O_i in amorphous InGaZnO4, site relaxing to an O–O peroxide dimer in the 0 charge state, with neighbors Ga at 1.91 Å and In at 2.63 Å on one end, two In at 2.17 and 2.24 Å on the other by DD-PBE0 (remark: a learned potential made the glass; not checked against measurements, and a related check on crystals missed; one site in one model; includes a lasting rearrangement of the glass) => (2-/0) transition level below the conduction band 1.46 eV, (2-/0) transition level above the valence band 1.88 eV